{"compound": "monoclinic RbTl₂CO₃F", "space_group": "P2₁/m", "method": "r2SCAN", "remark": "doubtful: the cell and its end members may not have kept one structure", "Tl₃CO₃F–Rb₃CO₃F mixing energy (P63/m endmembers as reference) [meV per atom]": -14.10}